Compound; System; Method; Remark; Result
N on O's site in amorphous In2O3; mean over sites; DD-PBE0; "a learned potential made the glass; not checked against measurements, and a related check on crystals missed; the sites that gave a value needn't be typical"; "reaction energy Er for occupying the vacant O site from ½N2 (charge state going from 0 to -1, electron chemical potential at the CBM, negative if downhill) 0.86 eV; reaction energy Er for occupying the vacant O site from ½N2 (charge state going from +2 to -1, electron chemical potential at the CBM, negative if downhill) 1.39 eV"
rutile-structured TiO2 with Ti-site Zr substitution (1 in 8 f.u.); fully relaxed, space group C2/m; r2SCAN+rVV10; not checked against measurements; "O-projected weight of the valence band edge 0.98; titanium character of the conduction-band-edge states 0.95"
electron-impact dissociative attachment of SiFCl gas forming SiCl and F⁻; -; ωB97M-V//ωB97X-D3(BJ); not checked against measurements; thermochemical reaction threshold ΔE(0 K) 3.07 eV
amorphous InGaZnO4 (cooled at 270 K/ps); "Ga atom (neighbours O at 1.81, 1.87 and 1.88 Å; H at 1.62 Å; nearest metal Zn at 2.83 Å; 1.62 Å from the defect) at an O vacancy holding one H (charge 0; as H on metal; the missing O was bonded to 2 In and 1 Ga; nearest metals Ga at 1.7 Å, In at 2.3 Å, In at 3.3 Å, Ga at 3.5 Å and Zn at 3.7 Å)"; HSE06 on r2SCAN geometries; "a learned potential made the glass; this form is never the stable one in HSE06"; "integrated s spin density within the atom's PAW sphere 0.003 electrons; on-site p spin magnetisation within the PAW radius 0.004 electrons; d-projected spin population within the atomic PAW sphere 0.001 electrons"
H-saturated Ge(100)-2×1 (two H per dimer, one on each Ge); band of the bend of GeH bonded to three Ge (2 modes per cell) at the reacting site before the step Ge-H* + SiMe3(NMe2) → Ge-SiMe3* + HNMe2, cell covering 1.3 square nanometres; r2SCAN+rVV10; -; "harmonic vibrational frequency (intensity-weighted average) 555 cm⁻¹; harmonic frequency of the deuterated isotopologue (D replacing H) 396 cm⁻¹"
rutile MgF2; Ga substituting for Mg (GaMg); HSE06; -; "shortest Ga–F separation, defect charge +1 1.90 Å; displacement of Ga from the lattice site in charge state +1 0.00 Å; shortest Ga–F separation, defect charge -1 2.23 Å; displacement of Ga from the lattice site in charge state -1 0.04 Å"
rutile SnO2; vacancy-Nb pair (VSn–NbSn), net charge -3 e; r2SCAN; such values missed their lab check; "O 1s core-electron binding energy shift ΔCEBE referenced to defect-free bulk (initial-state model, mean of 2 atoms at a distance of 1.4 Å from the defect centre) -1.22 eV; O 1s core-electron binding energy shift ΔCEBE referenced to defect-free bulk (initial-state model, mean of 2 atoms at a distance of 2.6 Å from the defect centre) -2.27 eV; O 1s core-electron binding energy shift ΔCEBE referenced to defect-free bulk (initial-state model, mean of 2 atoms at a distance of 2.7 Å from the defect centre) -0.90 eV; initial-state O 1s core-level binding energy shift relative to the pristine crystal, averaged over 2 atoms at 3.5 Å from the defect center (lower value of 2 inequivalent site types at that distance) -2.65 eV; mean O 1s BE shift vs. defect-free bulk in the initial-state approximation (2 atoms 3.5 Å from the defect centre, higher-valued of 2 groups at this distance) -1.05 eV; O 1s EB(defective) − EB(pristine) in the initial-state picture for an atom 3.9 Å from the defect centre -0.87 eV"
zinc-blende Si0.5Ge0.5; Zn at an interstitial site (Zn_i), ordered alloy, lowest-energy configuration for each charge state; DD-r2SCAN; not checked against measurements; "relaxation volume of the defect with charge +1, electron chemical potential at the VBM 13.2 Å³; ΔV_rel (q = +1, EF = EC) 10.6 Å³; linear strain dependence of the formation energy under in-plane biaxial tension on (001), defect charge +1, Fermi level pinned at the valence band edge -93 meV/%; slope of defect formation energy vs. tensile strain, uniaxial stress along [110], charge +1, Fermi level at the valence band edge -45 meV/%"